HSE06//r²SCAN+rVV10 predicts that Br-covered GaAs(110) at a coverage of 4.4 Br atoms/nm², starting from the clean surface (A = 1.35 nm² per surface cell) (remark: a rebuilt layer, which a real surface needn't reach; r2SCAN+rVV10 missed its lab check on level shifts) has a valence band edge of the top half of the slab, referenced to the vacuum level of -6.20 eV and a lowest empty level of the top half of the slab, measured from vacuum of -4.45 eV. HSE06//r²SCAN+rVV10 predicts that the pristine monoclinic WO$_3$(001) slab after adding 0.9 HCl per nm² as adsorbate (A = 1.08 nm² per surface cell) has a valence band edge of the top half of the slab, referenced to the vacuum level of -8.77 eV and a lowest empty level of the top half of the slab, measured from vacuum of -6.65 eV. r²SCAN+rVV10 gives Ge(111), with one H on each top Ge atom, after adsorbing 0.8 HCl per nm² (1.25 nm² cell) (remark: a rebuilt layer, which a real surface needn't reach; this method missed its lab check on level shifts) a valence band edge of the top half of the slab, referenced to the vacuum level of -5.08 eV and a lowest empty level of the top half of the slab, measured from vacuum of -4.26 eV. r²SCAN+rVV10 predicts that HF-modified GaN(0001) (5.7 HF adsorbed per nm², top Ga initially 75% NH$_2$-capped and 25% NH$_3$-capped) (A = 1.05 nm² per surface cell) (remark: the polar slab has an unscreened field) has a valence band edge of the top half of the slab, referenced to the vacuum level of -5.51 eV and a lowest empty level of the top half of the slab, measured from vacuum of -2.11 eV. r²SCAN+rVV10 predicts that Si(111)-H surface (one H on each top Si atom) at an adsorbed HF coverage of 5.2 per nm² (A = 1.15 nm² per surface cell) (remark: a rebuilt layer, which a real surface needn't reach; this method missed its lab check on level shifts) has a valence band edge of the top half of the slab, referenced to the vacuum level of -5.90 eV and a lowest empty level of the top half of the slab, measured from vacuum of -4.43 eV. r²SCAN+rVV10 predicts that initially bare tetragonal SrTiO3(001), TiO2-ended, after replacing 2.5 O per nm² by S (A = 1.21 nm² per surface cell) (remark: a rebuilt layer, which a real surface needn't reach) has a valence band edge of the top half of the slab, referenced to the vacuum level of -6.17 eV and a lowest empty level of the top half of the slab, measured from vacuum of -3.73 eV. HSE06//r²SCAN+rVV10 gives Cl-covered AlN(10-10) at a coverage of 8.6 Cl atoms/nm², starting from the clean surface (A = 0.93 nm² per surface cell) (remark: a rebuilt layer, which a real surface needn't reach) a valence band edge of the top half of the slab, referenced to the vacuum level of -8.18 eV and a lowest empty level of the top half of the slab, measured from vacuum of -2.86 eV. HSE06//r²SCAN+rVV10 predicts that the initially bare (1-102) surface of α-Al$_2$O$_3$ after O → 2 F exchange at 6.6 O sites per nm² (A = 1.22 nm² per surface cell) (remark: a rebuilt layer, which a real surface needn't reach) has a valence band edge of the top half of the slab, referenced to the vacuum level of -10.21 eV and a lowest empty level of the top half of the slab, measured from vacuum of -2.90 eV.